The reaction O-In(NMe2)2* + H2O → O-In(NMe2)(OH)* + HNMe2 (co-reactant's ligand exchange; following O-H* + In(NMe2)3 → O-In(NMe2)2* + HNMe2; the grafted In is bonded to one O and one OH of the surface) on (101) surface of α-cristobalite SiO₂ with 4.9 Q³ silanols per nm² (1.63 nm² surface cell) was studied in r2SCAN+rVV10 (remark: the starting surface has a lower form), where its position of the slab's highest filled level on the vacuum scale prior to the reaction step equals -5.60 eV, its lowest unoccupied eigenvalue of the slab prior to the step (E_vac = 0) equals -1.86 eV and its outward dipole change Δμ per cell (TS − initial surface) equals -0.14 e Å.